First-principles data

HISS predicts that a Si dangling bond (backed by two Si and one Ge, a centre of the Pb family) with added H near the interface of SiO2 on biaxially strained Si0.75Ge0.25(001) (in-plane lattice constant of Si) (Si0.75Ge0.25 side of interface 1, d = 0.9 Å) (remark: one site in one model; shallow levels aren't counted; a lower structure may be missing) has a charge state stable throughout the band gap of Si0.75Ge0.25 of 0.00 e.